We ran DFT-r2SCAN on the zirconium manganese silicide ZrMnSi (P-62m) and found that its EFG tensor eigenvalue V$_{zz}$ for Zr is 1.34 ×10²¹ V/m², its electric field gradient asymmetry η at the zirconium nucleus is 0.49, its Zr quadrupolar coupling constant C$_{Q}$ (absolute value) is 5.69 MHz, its maximum zirconium nuclear quadrupole resonance (NQR) frequency is 1.64 MHz, its EFG tensor eigenvalue V$_{zz}$ for Mn is 1.36 ×10²¹ V/m² and its electric field gradient asymmetry η at the manganese nucleus is 0.18. When Ti$_{2}$Mn$_{2}$Co$_{2}$GeSi (P-4m2) is calculated with DFT-r2SCAN, the EFG tensor eigenvalue V$_{zz}$ for Si is -0.021 ×10²¹ V/m² and the electric field gradient asymmetry η at the silicon nucleus is 0.00. We ran DFT-r2SCAN on Co2Zn11 (I-43m) and found that its EFG tensor eigenvalue V$_{zz}$ for Co is -4.22 ×10²¹ V/m², its electric field gradient asymmetry η at the cobalt nucleus is 0.00, its Co quadrupolar coupling constant C$_{Q}$ (absolute value) is 42.8 MHz and its maximum cobalt nuclear quadrupole resonance (NQR) frequency is 9.18 MHz. When Ag$_{6}$SeSF$_{2}$ (P1) is calculated with DFT-r2SCAN, the EFG tensor eigenvalue V$_{zz}$ for Se is 7.51 ×10²¹ V/m², the electric field gradient asymmetry η at the selenium nucleus is 0.80, the EFG tensor eigenvalue V$_{zz}$ for S is -4.88 ×10²¹ V/m², the electric field gradient asymmetry η at the sulfur nucleus is 0.79, the S quadrupolar coupling constant C$_{Q}$ (absolute value) is 8.18 MHz and the maximum sulfur nuclear quadrupole resonance (NQR) frequency is 4.50 MHz. We ran DFT-r2SCAN on the strontium zinc aluminum germanide Sr$_{3}$ZnAl$_{3}$Ge$_{2}$ (P-62m) and found that its EFG tensor eigenvalue V$_{zz}$ for Sr is 3.53 ×10²¹ V/m², its electric field gradient asymmetry η at the strontium nucleus is 0.11, its Sr quadrupolar coupling constant C$_{Q}$ (absolute value) is 26.0 MHz, its maximum strontium nuclear quadrupole resonance (NQR) frequency is 4.34 MHz, its EFG tensor eigenvalue V$_{zz}$ for Zn is 0.20 ×10²¹ V/m² and its electric field gradient asymmetry η at the zinc nucleus is 0.00. When Rb$_{4}$SeS (R-3m) is calculated with r2SCAN+rVV10, the EFG tensor eigenvalue V$_{zz}$ for Se is 1.09 ×10²¹ V/m², the electric field gradient asymmetry η at the selenium nucleus is 0.00, the EFG tensor eigenvalue V$_{zz}$ for S is -0.52 ×10²¹ V/m², the electric field gradient asymmetry η at the sulfur nucleus is 0.00, the S quadrupolar coupling constant C$_{Q}$ (absolute value) is 0.871 MHz and the maximum sulfur nuclear quadrupole resonance (NQR) frequency is 0.435 MHz. When the rubidium thallium manganese iodide RbTl$_{2}$MnI$_{6}$ (P1) is calculated with r2SCAN+U+rVV10, the EFG tensor eigenvalue V$_{zz}$ for Rb is -1.36 ×10²¹ V/m², the electric field gradient asymmetry η at the rubidium nucleus is 0.99, the Rb quadrupolar coupling constant C$_{Q}$ (absolute value) is 4.38 MHz, the maximum rubidium nuclear quadrupole resonance (NQR) frequency is 2.52 MHz, the EFG tensor eigenvalue V$_{zz}$ for Mn is -1.90 ×10²¹ V/m² and the electric field gradient asymmetry η at the manganese nucleus is 0.34. We ran DFT-r2SCAN on Ag$_{2}$Au$_{3}$Sn intermetallic (Cmmm) and found that its EFG tensor eigenvalue V$_{zz}$ for Ag is -2.27 ×10²¹ V/m², its electric field gradient asymmetry η at the silver nucleus is 0.20, its EFG tensor eigenvalue V$_{zz}$ for Sn is -2.85 ×10²¹ V/m² and its electric field gradient asymmetry η at the tin nucleus is 0.29.